DFT results

When TiMo2Sn in Ama2 is calculated with r2SCAN, the states at the Fermi level is 0.40 per eV per atom.
When ScPa2B6C3 in P6/mmm is calculated with r2SCAN, the states at the Fermi level is 0.48 per eV per atom.
When BiSnZr6 in Amm2 is calculated with r2SCAN, the states at the Fermi level is 0.66 per eV per atom.
We ran r2SCAN on Mg3Ti2Al18 in Fd-3m and found that its states at the Fermi level is 0.34 per eV per atom.
We ran r2SCAN on Sc8P3Te3S in R-3m and found that its states at the Fermi level is 0.47 per eV per atom.
We ran r2SCAN on Zr2CN in R-3m and found that its states at the Fermi level is 0.25 per eV per atom.
We ran r2SCAN on Y2Ir4GaSi3 in P-4m2 and found that its states at the Fermi level is 0.54 per eV per atom.
We ran r2SCAN on La6Al2CO in Fm-3m and found that its states at the Fermi level is 0.48 per eV per atom.
When Ir5CoSc6 in Cmmm is calculated with r2SCAN, the states at the Fermi level is 0.19 per eV per atom.
When GaTc2Pa in P4/mmm is calculated with r2SCAN, the states at the Fermi level is 0.95 per eV per atom.
When Ta4CoP in P4/mcc is calculated with r2SCAN, the states at the Fermi level is 0.48 per eV per atom.
We ran r²SCAN+rVV10 on Ba2Zn3Bi4 in Cmce and found that its states at the Fermi level is 0.30 per eV per atom.
When BiAg2Sc in P4/mmm is calculated with r2SCAN, the states at the Fermi level is 0.28 per eV per atom.
We ran r2SCAN on Sn2PtMg2 in C2/m and found that its states at the Fermi level is 0.34 per eV per atom.
We ran r²SCAN+rVV10 on CrSbS2 in Pc and found that its states at the Fermi level is 0.16 per eV per atom.
When Ti3S4 in C2/m is calculated with r2SCAN, the states at the Fermi level is 0.54 per eV per atom.